[r2SCAN+rVV10] hexagonal Br2HLa in P6_3/mmc: average Bader volume per La atom = 20.1 Å3, average Bader volume per H atom = 8.5 Å3, average Bader volume per Br atom = 36.2 Å3
[r2SCAN+rVV10] monoclinic C10H11CrNO2 in P2_1/m: hole effective mass perpendicular to the ab plane = 44 mₑ
[DFT-r2SCAN] orthorhombic GaPt6Rh in Fmmm: DOS(EF) = 1.13 per eV per atom
[DFT-r2SCAN] Y2Rh5SiB2 in P4/mbm: imaginary part of the interband dielectric function at 0.5 eV = 53, imaginary part of the interband dielectric function at 0.75 eV = 44, imaginary part of the interband dielectric function at 1 eV = 28, imaginary part of the interband dielectric function at 1.25 eV = 22, imaginary part of the interband dielectric function at 1.5 eV = 17, imaginary part of the interband dielectric function at 2 eV = 17
[DFT-r2SCAN] orthorhombic La2Pd5Zn4 in Fmmm: absorption cross section per unit volume of a small sphere in water from 400 to 700 nm = 20 μm²/μm³, absorption cross section per unit volume of a small sphere in water from 700 to 1350 nm = 4.6 μm²/μm³
[DFT-r2SCAN] rhombohedral PdPt4Zn2 in R-3m: CIE L* = 84, redness (a*) = 1, b* coordinate in CIELAB colour space = 5, C* = 5
[DFT-r2SCAN] Pd(SeO3)2 in P21/c: effective hole mass mh along the reciprocal axis a* = 1.8 mₑ, hole eff. mass (b direction) = 4.2 mₑ, hole eff. mass (c direction) = 6.3 mₑ
[DFT-r2SCAN] monoclinic Cu2Ga4Mg in C2/m: EFG tensor eigenvalue Vzz for Mg = -1.20 ×10²¹ V/m², asymmetry parameter of the electric field gradient at Mg = 0.81, magnitude of the Mg quadrupole coupling constant = 5.75 MHz, highest nuclear quadrupole resonance frequency of magnesium = 1.57 MHz, EFG tensor eigenvalue Vzz for Cu = -1.82 ×10²¹ V/m², asymmetry parameter of the electric field gradient at Cu = 0.58
[DFT-r2SCAN] Co6Ta7 μ phase: average Bader charge of Ta = 0.67 e, average Bader charge of Co = -0.78 e
[DFT-r2SCAN] SrCa5Pd6 in Immm: real permittivity ε′ at 633 nm = -11, ε″(633 nm) = 8.5
[r2SCAN+U shifted to the HSE06 gap] monoclinic CaLaMnO6Ti in Pc: refractive index at 589 nm at 53° to the c axis = 2.30, n (λ = 589 nm, E at 37° to b) = 2.39, refractive index n at 40° from [100] (λ = 589 nm) = 2.41
[r2SCAN+rVV10] monoclinic CuIn5Se8 in C2: stiffness coefficient c11 = 69.0 GPa, stiffness coefficient c12 = 29.0 GPa, stiffness coefficient c13 = 11.3 GPa, stiffness coefficient c22 = 49.4 GPa, stiffness coefficient c23 = 28.0 GPa, stiffness coefficient c33 = 68.5 GPa
[DFT-r2SCAN] tetragonal Hf2MoRu in P4/mmm: bare plasma frequency ωpl = 6.37 eV, r.m.s. Fermi speed = 6.15 ×10⁵ m/s, resistivity–mean free path product (ρλ) = 7.74 ×10⁻¹⁶ Ω m², minimum unscreened plasma frequency = 6.03 eV, maximum plasma frequency = 6.54 eV, best-axis ρλ = 7.15 ×10⁻¹⁶ Ω m²
[DFT-r2SCAN] Ti6FeGa2 in P-62m: absorption cross section per unit volume of a small sphere in water from 400 to 700 nm = 12 μm²/μm³, absorption cross section per unit volume of a small sphere in water from 700 to 1350 nm = 5.2 μm²/μm³
[DFT-r2SCAN] cubic P6Pd21Sn2 in Fm-3m, tin-119 Mössbauer spectra: Sn Mössbauer isomer shift with respect to CaSnO3 or SnO2 = 2.24 mm/s, electric quadrupole splitting at the tin nucleus = 0.00 mm/s
[DFT-r2SCAN] tetragonal Al5PtRh4 in P4/mmm: closest Rh–Al contact distance = 2.57 angstrom, closest Pt–Al contact distance = 2.62 angstrom
[DFT-r2SCAN] orthorhombic BiRhY in Pnma: electron occupation of the 6p subshell per bismuth atom = 3.5, centre of gravity of the occupied Bi 6p states with respect to the Fermi energy = -3.48 eV
[DFT-r2SCAN] monoclinic AgLa2Pd in P2_1/m: stiffness coefficient c44 = 13.5 GPa, stiffness coefficient c55 = 10.7 GPa, stiffness coefficient c66 = 16.3 GPa, stiffness coefficient c15 = 2.6 GPa, stiffness coefficient c25 = 2.5 GPa, stiffness coefficient c35 = -2.2 GPa
[r2SCAN+rVV10 shifted to the HSE06 gap] Na2Hf(OH)6 in R-3: lowest photon energy with direct absorption coefficient α_dir ≥ 1 μm⁻¹ = 6.57 eV, calculated offset of the absorption onset above the band gap = 0.03 eV, lowest photon energy with direct absorption coefficient α_dir ≥ 10 μm⁻¹ = 7.52 eV, α_direct at λ = 589 nm = 0.00 per μm, photovoltaic efficiency limit of a 0.5 μm film from direct optical transitions = 0.0 %
[r2SCAN+U+rVV10] Cu2SbBr6 in C2/m: average Bader charge of Cu = 0.63 e, average Bader charge of Sb = 1.42 e, average Bader charge of Br = -0.45 e
[DFT-r2SCAN] monoclinic AgInO5S in C2/c: density = 5.22 g/cm³
[DFT-r2SCAN] Li3Mg2OsO6 in C2/m, 189Os Mössbauer spectrum: Os IS (vs. 189Ir source) = -0.18 mm/s
[DFT-r2SCAN] tetragonal Ta3W5 in P4/mmm: cell volume per atom = 16.6 Å3/atom
[DFT-HSE06] LiBi3S5 in C2/m: calculated minimum direct energy gap = 1.77 eV, calculated band gap in the presence of spin-orbit coupling = 1.02 eV, calculated direct band gap with SOC = 1.02 eV
[DFT-r2SCAN] tetragonal PdPt6Ta in P4/mmm: stiffness coefficient c11 = 394 GPa, stiffness coefficient c12 = 164 GPa, stiffness coefficient c13 = 225 GPa, stiffness coefficient c33 = 367 GPa, stiffness coefficient c44 = 124 GPa, stiffness coefficient c66 = 69.1 GPa
[r2SCAN+rVV10 shifted to the HSE06 gap] monoclinic BeCsP in C2/m: refractive index n (λ → ∞) = 2.36, high-frequency dielectric constant ε∞ = 5.58, index of refraction at 589 nm = 2.59, Δn (long-wavelength limit) = 0.373, birefringence (λ = 589 nm) = 0.574, lowest photon energy with direct absorption coefficient α_dir ≥ 1 μm⁻¹ = 2.80 eV
[DFT-r2SCAN] tetragonal Au2La3 in P4/mbm: formation enthalpy = -0.70 eV/atom
[r2SCAN+rVV10] orthorhombic H8KN3 in C222_1: average electron effective mass = 0.48 mₑ
[r2SCAN+rVV10] orthorhombic AuIn2Se in Cmc2_1: closest Au–In contact distance = 2.68 angstrom, closest In–Se contact distance = 2.69 angstrom
[r2SCAN+rVV10] rocksalt americium monoantimonide: unscreened intraband plasma energy = 3.59 eV, lowest bulk plasmon energy = 10.83 eV, percentage of solar radiation absorbed by an opaque slab = 55 %, daylight transmittance of a 10 nm film = 52 %, average interband ε₂ between 800 and 2500 nm = 13
[DFT-r2SCAN] L10 CoNi: cell volume per atom = 10.6 Å3/atom
[DFT-HSE06] monoclinic Br6NiSr2 in P2_1/c: largest absolute integrated magnetization in any Ni atomic sphere = 1.65 Bohr magnetons